DFT results

InGaZnO$_{4}$ (amorphous, quench rate = 270 K/ps), O atom (of those within 4 Å) whose 1s level changes most at an O vacancy (charge +2) | LAK ΔSCF on r2SCAN geometries (remark: not checked against measurements; a learned potential made the glass; without the cell's charged background, about 0.2 eV higher per unit of positive charge; some sites aren't minima in HSE06; some sites include a lasting rearrangement of the glass) | mean shift in O 1s core-electron binding energy (ΔCEBE) across the 5 sites whose first coordination shell is 1 In, 1 Ga and 2 Zn, measured from the O average in the defect-free film: 0.61 eV
the reaction CHNH2* → NH2* + CH* on Ni/Si-terminated NiSi(111) | harmonic transition-state theory on RPBE//rev-vdW-DF2 | log₁₀ of the forward rate constant k$_{f}$ (s⁻¹) at 200 °C: 7.1 | log₁₀ of the forward rate constant k$_{f}$ (s⁻¹) at 300 °C: 8.3 | log₁₀ of the forward rate constant k$_{f}$ (s⁻¹) at 400 °C: 9.1 | log10 of the site-normalized backward rate constant in s⁻¹ at unit coverages, 300 °C: 0.4
gaseous C6F14, name: perfluorohexane | ωB97X-D3(BJ) | shortest C–F bond length: 1.336 Å | maximum C–F bond length: 1.349 Å | carbon–carbon bond length: 1.564 Å
slab model of the orthorhombic Pca21 HfO$_{2}$ (001) surface (free-standing, 6 cation layers), unpassivated film, in-plane lattice biaxially strained by +1.5%, c is the polar axis, surface names follow its pre-relaxation polarization | PBEsol on r2SCAN+rVV10 geometries (remark: not checked against measurements; the film left that phase as it relaxed, and what it became depends on the search) | slab excess energy over the equally strained bulk, divided by the combined area of both faces: 1.509 J m-2 | formation energy from unstrained monoclinic (P21/c) bulk: 504.4 meV per cation | electron potential energy in vacuum outside the positive polar surface minus that outside the negative one: 0.00 eV
alpha-quartz SiO$_{2}$ (space group P3$_{2}$21), tin–vacancy complex (Sn$_{\mathrm{Si}}$–V$_{\mathrm{O}}$), charge +1, spin 1/2, about C1 symmetry, nucleus: O with 2 Si at 1.62 to 1.63 Å, 3.35 Å from the atom with the most spin | r2SCAN on HSE06 geometries (remark: this charge is never the stable one; in a test radical the isotropic part was over 25% off the all-electron value) | isotropic part of the ¹⁷O hyperfine tensor: -7.57 MHz | anisotropic ¹⁷O hyperfine coupling constant b (A∥ = a + 2b): -1.63 MHz
the gas-phase abstraction SiHCl3 + SiH3 → SiHCl2 + SiH3Cl | CCSD(T)//ωB97X-D3(BJ) | ΔH$_{rxn}$ at 298 K: 9.7 kJ/mol
lone Cu adatom on the Pb-alloyed W(110) surface, with Pb in 25% of top-layer sites | r2SCAN+rVV10 (remark: not checked against measurements; the added element's arrangement is assumed) | surface migration energy by the hopping mechanism, easiest direction: 0.890 eV
gaseous IrCp2, name: bis(cyclopentadienyl)iridium | binary-encounter-Bethe (BEB) theory on Hartree-Fock orbitals with an ωB97M-V threshold (remark: not checked against measurements; Hartree-Fock's electronic state may differ from DFT's) | total ionisation cross section σ$_{ion}$ for 50 eV electrons: 27.6 Å² | total ionisation cross section σ$_{ion}$ for 70 eV electrons: 28.9 Å² | total ionisation cross section σ$_{ion}$ for 100 eV electrons: 28.0 Å² | total ionisation cross section σ$_{ion}$ for 200 eV electrons: 22.1 Å² | total ionisation cross section σ$_{ion}$ for 500 eV electrons: 13.0 Å² | total ionisation cross section σ$_{ion}$ for 1000 eV electrons: 7.86 Å²
rock-salt TiN (space group Fm-3m) | rev-vdW-DF2 | phonon cutoff frequency ν$_{max}$, excluding LO–TO splitting: 606 cm⁻¹ | ZPE: 0.073 eV per atom | phonon entropy at 298 K per mole of formula units: 30.5 J/(mol K)
InAs (F-43m) at 6.25% Y occupancy of the In site (1.1×10²¹ Y atoms per cm³), neutral dopants in a periodic supercell, lattice constants fixed at the undoped r2SCAN+rVV10 values, without SOC | HSE06 on r2SCAN geometries (remark: this method missed its lab check) | calculated doping-induced band gap change between the host-like band edges: 0.338 eV
one Ru atom on free-standing graphene with a 555-777 divacancy | HSE06+rVV10 on r2SCAN+rVV10 geometries (remark: the same calculation in r2SCAN+rVV10 missed its lab check) | binding energy at the global-minimum site with respect to the free atom, positive if bound: 2.94 eV | saddle-point energy for passing through, measured from the free-atom limit: 0.58 eV | ΔE$_{min}$ (ref. adatom on pristine sheet): -1.58 eV | relative energy of the pass-through transition state (zero: adatom on pristine sheet): 1.94 eV
Si(100)-(2×1) with Br-saturated dimers (1 Br on each dimer Si), one impact of a neutral 15 eV Ar atom, incident along the normal, aimed at a point 0.1 Å from the middle of the widest gap between the top atoms, on a line that passes 1.90 Å from Si 1.2 Å below the top and 0.15 Å from Si 2.5 Å below the top, slab at 0 K, depths below the host's highest atom, negative above it | r2SCAN molecular dynamics (remark: the total energy wasn't well conserved; one trajectory, not a mean) | kinetic energy of the target slab 661.5 fs into the simulation: 4.15 eV